Simulation summary

We ran r2SCAN on InGa5N6 (#25) and found that its theoretical E_g (direct) is 1.423 eV.